amorphous InGaZnO4 of low density (5.53 g/cm³), In atom (bonded to 5 O and 1 H; to 6 O without the defect; 1.92 Å from the defect) at an O vacancy holding two H (charge 0; as two H on metals; the missing O was bonded to 4 In; nearest metals In at 2.1 Å, In at 2.3 Å, In at 2.3 Å, In at 2.5 Å and Zn at 3.5 Å) | LAK on r2SCAN geometries (remark: such values missed their lab check, which had only other elements; a learned potential made the glass; the structure isn't a minimum in HSE06) | indium-115 quadrupolar coupling C_Q 139 MHz
a-In–Ga–Zn–O with cation ratio In:Ga:Zn = 10:1:1, In atom (neighbours O at 2.13, 2.16, 2.17, 2.17 and 2.64 Å; H at 1.80 Å; nearest metal In at 3.22 Å; 1.8 Å from the defect) at interstitial H (charge -1; as H on metal; nearest metals In at 1.8 Å, In at 1.8 Å, In at 3.2 Å, In at 3.3 Å and In at 3.5 Å) | LAK on r2SCAN geometries (remark: such values missed their lab check, which had only other elements; a learned potential made the glass; usually not the lowest form at this charge; includes a lasting rearrangement of the glass) | indium-115 quadrupolar coupling C_Q 232 MHz | η (EFG) 0.32
a-In–Ga–Zn–O with cation ratio In:Ga:Zn = 1:2:1, In atom (bonded to 6 O; 3.76 Å from the defect) at an O vacancy (charge 0; the missing O was bonded to 1 In, 2 Ga and 1 Zn; nearest metals Ga at 1.6 Å, In at 1.7 Å, Ga at 2.5 Å, Zn at 2.6 Å and In at 3.8 Å) | r²SCAN (remark: such values missed their lab check, which had only other elements; a learned potential made the glass) | indium-115 quadrupolar coupling C_Q -394 MHz | η (EFG) 0.56
a-In–Ga–Zn–O with cation ratio In:Ga:Zn = 3:2:1, In atom (bonded to 6 O at 2.08 to 2.42 Å), defect-free, quenched sample 1 | HSE06 on r2SCAN geometries (remark: such values missed their lab check, which had only other elements; a learned potential made the glass) | indium-115 quadrupolar coupling C_Q -176 MHz
a-In–Ga–Zn–O with cation ratio In:Ga:Zn = 2:1:1, In atom (bonded to 6 O; 3.97 Å from the defect) at interstitial H (charge -1; as H on metal; nearest metals Zn at 1.6 Å, In at 2.0 Å, In at 2.4 Å, Zn at 2.8 Å and Ga at 3.7 Å) | r²SCAN (remark: such values missed their lab check, which had only other elements; a learned potential made the glass; usually not the lowest form at this charge; includes a lasting rearrangement of the glass) | indium-115 quadrupolar coupling C_Q -81 MHz | η (EFG) 0.38
amorphous In-Zn oxide (In:Zn = 2:1), In atom (bonded to 4 O; 2.91 Å from the defect) at interstitial H (charge +1; as a hydroxyl; nearest metals Zn at 2.3 Å, In at 2.6 Å, In at 2.6 Å, Zn at 2.6 Å and In at 2.9 Å) | LAK on r2SCAN geometries (remark: such values missed their lab check, which had only other elements; a learned potential made the glass) | indium-115 quadrupolar coupling C_Q -187 MHz
a-In–Ga–Zn–O with cation ratio In:Ga:Zn = 3:1:2, In atom (bonded to 6 O at 2.08 to 2.29 Å), defect-free, quenched sample 4 | r²SCAN (remark: such values missed their lab check, which had only other elements; a learned potential made the glass) | indium-115 quadrupolar coupling C_Q 191 MHz | η (EFG) 0.35
a-In–Ga–Zn–O with cation ratio In:Ga:Zn = 4:2:3, In atom (with a share of the trapped electrons; neighbours O at 2.20, 2.21, 2.33, 2.37 and 2.39 Å; nearest metal In at 3.18 Å; 2.86 Å from the defect) at interstitial H (charge -1; as a hydroxyl; nearest metals Zn at 2.5 Å, In at 2.7 Å, In at 2.7 Å, In at 2.9 Å and Ga at 3.1 Å) | HSE06 on r2SCAN geometries (remark: such values missed their lab check, which had only other elements; a learned potential made the glass; it may ionize in a larger cell; metals trap two of the electrons, and in HSE06 such forms are almost never as stable as charge +1; the sign means little, as η is near 1) | indium-115 quadrupolar coupling C_Q 82 MHz | η (EFG) 0.88